[DFT-PBE] wurtzite HgS in P63mc, on the lattice of CdS (remark: doubtful): elastic tensor component C44 = 11.61 GPa, Poisson's ratio (Hill) = 0.392, longitudinal wave speed c_L in a polycrystal = 3.209 km/s, polycrystalline shear wave velocity = 1.354 km/s, θ_D^el = 153.5 K [experiment: unstrained HgS (cinnabar, P3121): longitudinal speed of sound 2.4 km/s, transverse speed of sound 1.27 km/s; unstrained HgS (phase not stated): Debye temperature 152 K (calorimetric, extrapolated to 0 K)]
[PET-OMat-S (machine-learned potential)] ordered CdS0.6Se0.4 in I-4m2: elastic tensor component C44 = 24.12 GPa, Poisson's ratio (Hill) = 0.347, longitudinal wave speed c_L in a polycrystal = 3.830 km/s, polycrystalline shear wave velocity = 1.852 km/s, θ_D^el = 205.1 K
[MEAM (force field)] Ni9Fe2Mn in P4/mmm: elastic tensor component C44 = 103.9 GPa, Poisson's ratio (Hill) = 0.296, longitudinal wave speed c_L in a polycrystal = 5.894 km/s, polycrystalline shear wave velocity = 3.171 km/s, θ_D^el = 470.3 K
[CHGNet 0.3.0 (machine-learned potential)] FeRuTi2O6 in R3: elastic tensor component C44 = 14.24 GPa, Poisson's ratio (Hill) = 0.425, longitudinal wave speed c_L in a polycrystal = 5.657 km/s, polycrystalline shear wave velocity = 2.042 km/s, θ_D^el = 312.7 K
[DFT-PBE] Ga3Lu in Pm-3m: elastic tensor component C44 = 38.12 GPa, direction-averaged ω_p = 7.250 eV, bulk resistivity × MFP, directional mean = 9.178 10⁻¹⁶ Ω m², Poisson's ratio (Hill) = 0.269, longitudinal wave speed c_L in a polycrystal = 3.734 km/s, polycrystalline shear wave velocity = 2.099 km/s
[MACE-MPA-0 (machine-learned potential)] RhNi5Al6 in P4/mmm: elastic tensor component C44 = 113.3 GPa, Poisson's ratio (Hill) = 0.309, longitudinal wave speed c_L in a polycrystal = 6.652 km/s, polycrystalline shear wave velocity = 3.500 km/s, θ_D^el = 505.1 K
[MACE-MPA-0 (machine-learned potential)] BVSi2 in R3m: elastic tensor component C44 = 49.89 GPa, Poisson's ratio (Hill) = 0.380, longitudinal wave speed c_L in a polycrystal = 6.944 km/s, polycrystalline shear wave velocity = 3.056 km/s, θ_D^el = 450.3 K
[EAM (force field)] Al5AgMoW in P4/mmm: elastic tensor component C44 = 29.35 GPa, Poisson's ratio (Hill) = 0.333, longitudinal wave speed c_L in a polycrystal = 3.897 km/s, polycrystalline shear wave velocity = 1.951 km/s, θ_D^el = 253.2 K